The reaction Zr-O-H* + TiCl4 → Zr-O-TiCl3* + HCl (next cycle's ligand exchange; following O-H* + ZrCl4 → O-ZrCl3* + HCl and then O-ZrCl3* + H2O → O-ZrCl2(OH)* + HCl and then O-ZrCl2(OH)* + H2O → O-ZrCl(OH)2* + HCl and then O-ZrCl(OH)2* + H2O → O-Zr(OH)3* + HCl; the grafted Zr is bonded to one O and one OH of the surface) on hydroxylated α-cristobalite SiO₂(101) (single silanols, 4.9 OH/nm²) (1.63 nm² cell) was studied in r²SCAN+rVV10 (remark: other bonds change too; charges from the smooth valence density), where its net Bader charge of the reacting O at the TS equals -1.20 e, its net Bader charge of the reacting H at the TS equals 0.45 e, its net Bader charge of the reacting Ti at the TS equals 2.14 e and its net Bader charge of the reacting Cl at the TS equals -0.45 e.